DFT results

Sn2GeSi (space group I-42d) by hybrid DFT (HSE06) → calculated Eg (direct) 0.61 eV, bandgap calculated with spin–orbit coupling (SOC) 0.49 eV, mass density 5.03 g/cm^3, energy relative to competing phases 91 meV atom⁻¹
NaAgIn₂Se₄ (space group I4̄) by DFT (r2SCAN) → magnetic moment per atom 0.00 μ_B/atom
MnFe3Al4 (space group P4/mmm), double counting: fixed, kelvin: 600 by r²SCAN+DMFT at 600 K with a fixed double counting → proportion of states on the magnetic ions at the poorer edge of the DMFT band gap, defined as 0 if the gap is absent or set by a broad band 0.00 %
Li₄Ge₅O₁₂(011̄) surface (space group P1̄) by DFT (r2SCAN) → surface energy σ 1.15 J m⁻²
V₃Ru₄Si(112̄0) surface (space group R3̄m), slab: large by RPBE → adsorption energy of CO calculated with the RPBE functional -1.729 eV
Hf₂Ag(001) surface (space group I4/mcm) by r²SCAN+rVV10 → workfunction 4.09 eV
BaNd2S4 (space group Pnma) by hybrid DFT (HSE06) (remark: 4f levels left out) → calculated Eg (direct) 2.47 eV, bandgap calculated with spin–orbit coupling (SOC) 2.45 eV
Ag2CdGeS4 (space group Pmn21) by a fit to the RPA's screening (on r²SCAN's bands) → range-separation parameter μ 1.25 Å⁻¹